Computed values

formula	system	functional	remark	q(EF = E_VBM), GaN [e]	stable charge state at the CBM of GaN [e]
an N vacancy near the interface of Si3N4 on the polar faces of GaN	6.0 Å into the GaN from interface 2, the N face, (000-1), of GaN against Si3N4, at a site bonded to 4 Ga	HSE06	one site in one model; shallow levels aren't counted	3	-1
O vacancy with added H near the interface of Al2O3 on GaN(0001)	Al₂O₃/GaN interface #1 (Ga-polar, (0001)), 0.8 Å on the amorphous Al₂O₃ side	HSE06	one site in one model; shallow levels aren't counted; the passivant doesn't stay bonded at the defect; includes a wider rearrangement of the stack; its depth differs with its charge	3	1
threefold-coordinated Ga atom with one dangling bond and three N neighbours, near the interface between SiO₂ and the polar faces of GaN	distance from interface 1 0.7 Å, within GaN, (0001) Ga-face in contact with SiO₂	r²SCAN	one site in one model; shallow levels aren't counted	1	0.00
interstitial H near the interface of pseudomorphic Al0.25Ga0.75N on GaN(0001)	5.2 Å into the Al0.25Ga0.75N from interface 2, the N face, (000-1), of GaN against Al0.25Ga0.75N, bonded to 1 Ga + 1 N at charge +1, bonded to 3 Ga at charge -1	HISS	one site in one model; shallow levels aren't counted	1	-1